Calculated properties

We ran r2SCAN on Hf0.5Zr0.5O2 (Pca2₁) doped with Ce at 6.25% of the cation sublattice ((111) thin film under -1% epitaxial strain, equal biaxial, one Hf15Zr15Ce2O64 SQS supercell, single-domain, Cartesian 1 along the longest lattice vector of the polar cell, 3 along +P with fluorite as the zero of polarization) (remark: not checked against measurements) and found that its C44 is 89 GPa, its C55 is 88 GPa and its C66 is 126 GPa.
When cation-codoped polar orthorhombic ZrO2 containing Lu (6.25% of cation sites) and Ta (6.25% of cation sites) (zero stress, single Zr28Lu2Ta2O64 SQS, single domain, axis 1 ∥ long axis, axis 3 ∥ P (fluorite reference)) is calculated with r2SCAN+rVV10 (remark: not checked against measurements), the C44 is 87 GPa, the C55 is 89 GPa and the C66 is 125 GPa.